r2SCAN gives a neutral Li-on-Nb antisite (LiNb) in Li3NbO4 (trilithium niobate) in Pmn21 (32-atom cell) a net spin moment of the cell of 4 μB and a largest spin moment on one atom of 1.045 μB.